DFT results

Formula; System; Theory; Remark; q for E_VBM ≤ E_F ≤ E_CBM in a-In₃GaZn₂O₈ [e]
aluminum on the indium site with added hydrogen near the interface of a-HfO₂ on a-In₃GaZn₂O₈; distance from interface 1 into the amorphous In₃GaZn₂O₈: 3.3 Å; TASK; "one site in one model; shallow levels aren't counted"; 1